DFT results

Crystal, Space group, Functional, Formation enthalpy [eV/atom]
AgBGaNaO4, "I-4, tetragonal", HSE06, -1.8